Computed values

Calculations on WTiS2Se2 (P3m1) with optB88-vdW yield a theoretical bandgap energy of 0.0 eV.
Calculations on CrS2Sb3Se6 (C2/m, No. 12) with r2SCAN+rVV10 yield a total magnetic moment per atom of 0.2 μB/atom.
With DFT (PBEsol), we obtain for CaIrMg2 (Cmcm, No. 63) (biaxial ε_∥ = -1%, (001) plane) a near-Fermi-level density of states (DOS, window half-width ≈ 0.2 eV) of 0.405 states/eV per atom, a strain energy of 1.365 meV/atom and a ⟨σ_∥⟩ (tension positive) of -0.992 GPa.
With PET-MAD-S 1.6 (machine-learned potential), we obtain for As5In6P (R3, No. 146) an E_f of -0.4 eV atom⁻¹.
With HSE06 hybrid DFT, we obtain for Bi2O6PbSr (R3, No. 146) a threshold energy for strong absorption (10 per micrometer) of 3.131 eV, a reflectance at 589 nm of 17.00 %, an index of refraction at 589 nm of 2.403, an imaginary refractive index (589 nm) of 0.000, an index of refraction at 193 nm of 2.509 and an imaginary refractive index (193 nm) of 1.493.
With vdW-DF-cx, we obtain for Rh5Co (P-3m1) (remark: doubtful: it includes the strain energy of another functional's geometry) an E_f of 0.0 eV atom⁻¹.
With PET-OMat-S (machine-learned potential), we obtain for CaCu4In (F-43m) (+3% biaxial strain in the (110) plane, other dimensions held) a strain energy of 15.37 meV/atom and a ⟨σ_∥⟩ (tension positive) of 4.750 GPa.
Calculations on CHf4N2 (P1, No. 1) (P1-ordered, unlike-pair fraction 75%) with MACE-MPA-0 (machine-learned potential) yield a bulk modulus K of 240 GPa.